Calculated properties

single fluorine atom on the (100) face of gold by r²SCAN+rVV10 → closest Au separation at the energetically most favourable adsorption site 2.20 Å, had at the global-minimum site (zero at the clean surface's outermost atom) 1.50 Å, Bader charge in the most favourable adsorption site -0.65 e, magnitude of the adatom's Hirshfeld magnetic moment (spin only) at the lowest-energy site 0.00 μB